Simulation summary

Ge2Te3 (space group R-3m)
functional: r2SCAN+D4
crystallographic density Dx: 6.32 g/cm³
energy above the convex hull of competing phases: 53 meV/atom
DOS at EF: 0.54 per eV per atom

LiBiS2 (space group I4_1/amd)
functional: r2SCAN+rVV10
crystallographic density Dx: 5.46 g/cm³
energy above the convex hull of competing phases: 13 meV/atom
cohesive energy per atom: 3.43 eV atom⁻¹